Ge2BiSbTe5(010) surface in Cm, no. 8, 9.1 Å thick layer / r2SCAN meta-GGA (remark: doubtful: it includes the strain energy of another functional's geometry) / surface energy per unit area: 0.21 J m-2
Na3Ag2Cl5(010) surface in Immm, no. 71, 8.3 Å thick layer / PET-OMat-S (machine-learned potential) / surface energy per unit area: 0.14 J m-2
GaB2As3(100) surface in Imm2, no. 44, 5.4 Å thick layer / PBE+D3 (remark: doubtful: it includes the strain energy of another functional's geometry) / surface energy per unit area: 1.12 J m-2
β-brass (CuZn) in Pm-3m, (110) surface, 10.5 Å film / GGA-PBE / surface energy per unit area: 1.08 J m-2
h-TiAl2(010) surface, 18.1 Å thick layer / WC (remark: doubtful: it includes the strain energy of another functional's geometry) / surface energy per unit area: 1.71 J m-2
zinc-blende CdSe in F-43m, (110) surface, 6.6 Å film / GGA-PBEsol (remark: doubtful: it includes the strain energy of another functional's geometry) / surface energy per unit area: 0.37 J m-2
C54 titanium digermanide(100) surface, 3.7 Å thick layer / DFT-LDA / surface energy per unit area: 1.76 J m-2
ordered HgS0.6Se0.4(11-20) surface in R3m, no. 160, 4.2 Å thick layer / DFT-LDA (remark: doubtful: it includes the strain energy of another functional's geometry) / surface energy per unit area: 0.26 J m-2
B20 cobalt monosilicide(001) surface, 13.2 Å thick layer / optB86b-vdW (remark: doubtful: it includes the strain energy of another functional's geometry) / surface energy per unit area: 2.26 J m-2
ordered Ta0.5Nb0.5C(11-20) surface in R-3m, no. 166, 4.7 Å thick layer / MACE-MPA-0 (machine-learned potential) / surface energy per unit area: 2.79 J m-2
rock salt titanium nitride(110) surface, 17.8 Å thick layer / r2SCAN meta-GGA / surface energy per unit area: 2.96 J m-2
NiCu(11-20) surface in P-6m2, no. 187, 7.4 Å thick layer / GGA-PBEsol / surface energy per unit area: 2.42 J m-2
TiMo2 in P21/m, (010) surface, 4.4 Å film / GGA-PBE (remark: doubtful: it includes the strain energy of another functional's geometry) / surface energy per unit area: 2.62 J m-2
L12-ordered Fe3Pt(111) surface, 4.2 Å thick layer / MACE-MPA-0 (machine-learned potential) / surface energy per unit area: 1.79 J m-2
h-magnesium oxide(10-10) surface in P6_3/mmc, no. 194, 18.1 Å thick layer / GGA-PBEsol / surface energy per unit area: 1.15 J m-2; vs expt.: MgO (Fm-3m): mean surface energy = 1.04 J/m² (powder, heat of solution)
rutile MgF2 in P42/mnm, (101) surface, 10.3 Å film / GGA-PBEsol (remark: doubtful: it includes the strain energy of another functional's geometry) / surface energy per unit area: 0.78 J m-2
CuPt-type In0.5Al0.5P(11-20) surface, 10.0 Å thick layer / GGA-PBE (remark: doubtful: it includes the strain energy of another functional's geometry) / surface energy per unit area: 0.67 J m-2
HfAuGa(11-20) surface in P-6m2, no. 187, 4.5 Å thick layer / vdW-DF2 (remark: doubtful: it includes the strain energy of another functional's geometry) / surface energy per unit area: 0.95 J m-2
ZrNbC2(11-20) surface in R-3m, no. 166, 9.6 Å thick layer / GGA-PBEsol / surface energy per unit area: 3.42 J m-2
MgZr2O5 in Cmcm, (001) surface, 5.2 Å film / GGA-PBE (remark: doubtful: it includes the strain energy of another functional's geometry) / surface energy per unit area: 1.47 J m-2
AuIn4(001) surface in Ccce, no. 68, 6.4 Å thick layer / MACE-MPA-0 (machine-learned potential) / surface energy per unit area: 0.50 J m-2
anti-ThCr2Si2-type Ce2BiO2 in I4/mmm, (101) surface, 3.9 Å film / MACE-MPA-0 (machine-learned potential) / surface energy per unit area: 0.63 J m-2
Ga3As2Sb in Imm2, (010) surface, 6.3 Å film / GGA-PBE / surface energy per unit area: 0.57 J m-2
ordered ZnS0.4Se0.4Te0.2(11-20) surface in R3m, no. 160, 4.0 Å thick layer / GGA-PBEsol / surface energy per unit area: 0.29 J m-2
ordered Sn0.5Si0.5O2(010) surface in Pc, no. 7, 5.3 Å thick layer / r2SCAN meta-GGA (remark: doubtful: it includes the strain energy of another functional's geometry) / surface energy per unit area: 0.71 J m-2
FeNiB2(100) surface in Pmn2_1, no. 31, 9.2 Å thick layer / r2SCAN meta-GGA (remark: doubtful) / surface energy per unit area: 3.21 J m-2
Nb4CN2(100) surface in I-4m2, no. 119, 4.4 Å thick layer / GGA-PBEsol / surface energy per unit area: 1.86 J m-2
Li2AgPb(110) surface in F-43m, no. 216, 7.0 Å thick layer / PET-MAD-S 1.6 (machine-learned potential) / surface energy per unit area: 0.63 J m-2
LiF in Fm-3m, (110) surface, 21.3 Å film / SevenNet-0 (machine-learned potential) / surface energy per unit area: 0.67 J m-2; vs expt.: LiF (Fm-3m): surface energy = 0.34 J/m² (experimental)
ordered Ga0.5Al0.5(100) surface in Aem2, no. 39, 4.6 Å thick layer / DFT-LDA / surface energy per unit area: 0.95 J m-2
Fe2Ni3(10-11) surface in R-3m, no. 166, 8.5 Å thick layer / EAM (force field) / surface energy per unit area: 1.86 J m-2
NaNO2 (sodium nitrite) in Imm2, no. 44, (100)-oriented surface, 3.5 Å thick layer / PBE+D2 (remark: doubtful: it includes the strain energy of another functional's geometry) / surface energy per unit area: 0.28 J m-2